Computed values

Task: estimate the HSE06@PBE result for the orthorhombic gallium aluminum arsenide GaAl2As3(0 1 0) surface (Imm2, #44) (film thickness 12.1 Å).
Answer: electron affinity 3.93 eV

Q: What does r²SCAN give for monoclinic TiSiO4 (titanium orthosilicate) (C2, #5) (remark: doubtful)?
A: The average electron effective mass is 6.67 m_0.